Simulation summary

Formula, Space group, Case, Functional, Formation energy [eV/atom]
La3Ir0.125Nb0.875O7, "Cmcm, No. 63", chemically disordered alloy, DFT-r2SCAN, -3.49